Computed values

[DD-r2SCAN] low quartz (SiO₂), complex of a Cu interstitial and a C-for-O substitution, total magnetic moment 2 μB for q = +1 and 1 μB for q = 0 (remark: the spin is unsure): (+/0) thermodynamic transition level above the valence band edge = 5.01 eV, (+/0) thermodynamic transition level below the conduction band edge = 5.57 eV
[PBE0-D3(BJ)/SMD//B3LYP-D4] Si–Si bond rupture in aqueous medium with OH⁻ as the etching species (silicon represented by the cluster SiH₂(SiH₃)–SiH₃), etchant 1 mol dm⁻³, 1 additional explicit solvent water, associative mechanism (remark: this method missed its lab check; the vibrations don't confirm a saddle; with so few waters the barrier may be far off): largest free energy barrier at 25 °C measured from the reactants or any preceding minimum = 37.2 kJ/mol, log10 of the Eyring rate constant per bond (s⁻¹) at 25 °C and 1 M etchant = 6.3
[r2SCAN molecular dynamics] clean Mo(100) surface after addition of 5.1 S/nm², recoil ejection of S from the surface, single trajectory, topmost S bonded to 5 Mo atoms of the slab and given 7.471 eV of kinetic energy along the outward normal, 0.79 nm² supercell, T = 0 K: rise in potential energy 96.02 fs into the simulation = 6.73 eV
[r2SCAN + one-dimensional multiphonon theory with HSE06 coupling] baddeleyite-type HfO₂, W interstitial, total magnetic moment 1 μB for q = +3 and 0 μB for q = +2 (remark: other routes probably dominate; such values missed their lab check badly, and real capture can be far faster): electron trapping cross-section at 300 K, direct multiphonon mechanism, trap charge +3 before capture = 8e-19 cm²
[r2SCAN+rVV10 on rescaled r2SCAN geometries] RuSi [Pm-3m], Ar trapped at a vacancy of Ru, Ar next to 8 Si and 6 Ru, including the vacancy's formation, Ar taken from Ar gas, removed Ru referred to the pure element (remark: not checked against measurements): solution energy without ZPE correction = 10.75 eV, solution energy E_sol with r²SCAN ZPE = 10.79 eV
[LC-ωPBE] a Ge dangling bond (backed by two Si and one Ge) near the interface of SiO2 on relaxed Si0.25Ge0.75(001), 1.4 Å into the Si0.25Ge0.75 from interface 1, total charge 0, reaction: Ge• + H2 → Ge-H + H (remark: one path at one site in one model; the same calculation in HSE06 missed its lab check): reaction energy from isolated reactants to isolated products = 1.27 eV
[r²SCAN] 4H-SiC, Rh interstitial, 4H polytype, charge +3, atom: C with 4 Si at 1.92 to 2.00 Å and 1 Rh at 2.20 Å, 2.2 Å from the defect: ground-state Bader charge of C = -2.38 e, Bader charge difference Δq of C (defective minus pristine crystal) = 0.35 e
[PBEsol on r2SCAN geometries] interstitially incorporated Zr in amorphous Ta₇₅Si₂₅, relaxation started from the biggest holes in the network, averaged over sites (remark: not checked against measurements; a learned potential made the glass): incorporation energy with respect to bulk Zr = 1.50 eV
[rev-vdW-DF2] CH₃NCH on Pt(111): q_Bader(ads) = 0.04 e, work function change upon adsorption at one adsorbate per 1.29 nm² = -0.91 eV, highest adsorbate normal-mode frequency (harmonic approximation) = 3021 cm^-1
[r²SCAN] a-In-Zn-O (cation ratio In:Zn = 1:3), O atom (bonded to 2 In and 2 Zn at 1.94 to 2.24 Å), pristine structure from quench run 5 (remark: such values missed their lab check; a learned potential made the glass): ¹⁷O C_Q = -2.71 MHz, EFG asymmetry parameter η = 0.69
[HSE06+D3(BJ)] extra hydrogen atom in an interstitial position near the boundary between HfO₂ (amorphous) and WSe₂ (monolayer), d = 5.6 Å from interface 2 into a-HfO₂, bonding: 1 O (q = +1), 3 Hf (q = -1) (remark: one site in one model; this method missed its lab check; includes rebonding): configuration-coordinate difference ΔQ between the +1 and -1 charge states = 20.9 amu^½ Å
[DD-PBE0 on HSE06 geometries] HfSiO₄ [I4₁/amd], complex of an O monovacancy and an Al-for-Si substitution, charge 0, spin 1/2, about Cs symmetry, nucleus: O with 1 Al at 1.72 Å and 2 Hf at 2.04 to 2.20 Å, 1.72 Å from the atom with the most spin, mean of 2 alike: isotropic part of the ¹⁷O hyperfine tensor = -14.6 MHz, ¹⁷O anisotropic hfi parameter (A∥ − a)/2 = -3.80 MHz, nuclear quadrupole coupling constant of ¹⁷O = 1.65 MHz, atomic spin population (Voronoi partitioning) = 0.023 electrons
[rev-vdW-DF2] clean (0001) surface of ruthenium, band of the bend of CH bonded to two C and Ru (mixed with the C-C stretch of CH bonded to two C and Ru; the 4th highest in wavenumber of 7 such; 6 modes per cell) at the reacting site after the step RuCp2 → Ru(C5H5)* + C5H5*, 1.0 nm² supercell (remark: not checked against measurements; the product may have lower forms): IR intensity per cell with the field normal to the surface = 1.2 km/mol
[r²SCAN] AuSn [P6₃/mmc], NiAs prototype, fully relaxed shear in the (101̄0)[1̄21̄0] slip system (remark: past the first instability in r2SCAN): smallest gold–tin separation at maximum stress between atoms that were neighbours at zero strain = 2.84 Å, largest separation of initially neighbouring gold and tin atoms at the highest stress reached = 3.05 Å, shortest interatomic distance d(Au–Au) at the highest stress for pairs that were neighbours before straining = 2.79 Å, d_max(Au–Au) at peak stress over the neighbour pairs of the undeformed lattice = 2.79 Å
[HSE] an N dangling bond (backed by three Ga) with S in place of the N near the interface of Si3N4 on the polar faces of GaN, 1.0 Å into the GaN from interface 2, the N face, (000-1), of GaN against Si3N4 (remark: one site in one model; shallow levels aren't counted; the carrier is trapped on other atoms nearby): most stable defect charge state with the Fermi energy at the valence-band maximum of GaN = 2 e, stable charge state for the Fermi level at the GaN conduction band minimum = 0.00 e
[r2SCAN ΔSCF on r2SCAN+rVV10 geometries] clean (111) surface of silver, O atom (in OH; bonded to H, and to 3 Ag of the surface) of the adsorbed product of the step H2O → OH* + H* (H2O dissociates at a bond to H), at a coverage of 0.87/nm² (remark: not checked against measurements; the product may have lower forms): EB(O 1s) + Φ(adsorbate-free surface) − EB(O 1s of O bonded to 2 H in gas-phase H₂O) = -5.30 eV, O 1s binding-energy shift excluding final-state relaxation, with the pre-adsorption surface work function added (reference: O bonded to 2 H in gas-phase H₂O) = -0.23 eV, final-state (FS) term of the O 1s CLS (ref. O bound to 2 H in H₂O gas, adsorbate-free surface WF added) = -5.07 eV
[RPBE] the Σ3 (112)[1-10] symmetric tilt grain boundary in bcc W, pulled along its normal at 0 K with the lateral lattice held, 20-site bicrystal 2.7 Å across at its narrowest with boundaries 13 Å apart, 450 eV cutoff, strain counted from the clean bicrystal's length, tension positive: σn at ε = 18% = 41.5 GPa, σn at ε = 21% = 43.4 GPa, σn at ε = 21.75% = 43.8 GPa
[r²SCAN] amorphous In-Zn oxide (In:Zn = 1:5), O atom (bonded to 4 Zn; 3.55 Å from the defect) at an O vacancy (charge 0; the missing O was bonded to 2 In and 2 Zn; nearest metals In at 1.7 Å, Zn at 1.9 Å, Zn at 2.1 Å, In at 2.9 Å and Zn at 3.2 Å) (remark: such values missed their lab check; a learned potential made the glass; it may ionize in a larger cell): ¹⁷O C_Q = -2.81 MHz, EFG asymmetry parameter η = 0.30
[LC-ωPBE] Ga dangling bond back-bonded to three As atoms near the HfO₂/GaAs(110) interface, 1.0 Å into the GaAs from interface 2, the lower (110) face of GaAs against HfO2, total charge 0, reaction: Ga• + HF → Ga-F + H (remark: one path at one site in one model; not checked against measurements): reaction energy from isolated reactants to isolated products = 0.28 eV
[r2SCAN+rVV10] wurtzite ZnO co-doped with Li (8.33% of cation sites) and Sc (8.33% of cation sites), 0 GPa, one Zn₄₀Li₄Sc₄O₄₈ quasirandom supercell, spatially uniform +P to −P switching through P6_3/mmc: anion switching displacement relative to the cations (mean) = 1.123 Å, effective charge of an anion over its travel = -2.01 e
[r2SCAN with a full core hole] a-InGaZnO (In:Ga:Zn = 2:1:1), O atom (of a hydroxyl; neighbours Zn at 2.00 Å (which has 5 O), In at 2.18 Å (6 O), In at 2.25 Å (6 O); H at 1.007 Å; 1.01 Å from the defect) at interstitial H (charge +1; as a hydroxyl; nearest metals Ga at 2.4 Å, In at 2.5 Å, Zn at 2.6 Å, In at 2.6 Å and Zn at 3.0 Å), spectrum broadened by 1 eV, photon energies calibrated using the experimental ZnO peak (remark: such values missed their lab check; a learned potential made the glass): X-ray absorption onset E_onset at the O K edge (0.25 Mb criterion) = 533.53 eV, centre of gravity of the oxygen K-edge X-ray absorption spectrum over 528–548 eV = 539.58 eV, O K-edge absorption peak energy (single peak) = 539.2 eV
[HSE06 (relaxed in HSE06)] fluorine interstitial (F_i) in a-In-Ga-Zn-O with In:Ga:Zn = 10:1:1 (remark: a learned potential made the glass; not checked against measurements; a lower hop is often missed; one hop doesn't show how mobile it is; the sites that gave a value needn't be typical): σ(Em,min) over sites, F single hop, q = -1 = 0.51 eV
[PBEsol ΔSCF on r2SCAN+rVV10 geometries] Si(100)-(2×1), with one H on each dimer atom, C atom (in a molecule with no bond to the surface; bonded to 3 H and N; one of 10 alike) of intact adsorbed Ta(NMe2)5, coverage 0.85 per nm² (remark: its lab check passed, but had no case like this): binding energy Eb of the carbon 1s level with respect to the vacuum level of the surface without adsorbates (calibrated to one measured line) = 289.69 eV
[PBEsol ΔSCF on r2SCAN+rVV10 geometries] (2×2) phase of fcc-site O on Ir(111) at 1/4 ML coverage, N atom (bonded to 2 H and C, and to Ir of the surface; donating 2 H bonds to O) of intact adsorbed tBuNH2, at a coverage of 0.98/nm² (remark: not checked against measurements): core-level N 1s binding-energy shift (relative to N bonded to 2 H and C in gaseous tBuNH2, after adding the adsorbate-free surface's work function) = 0.48 eV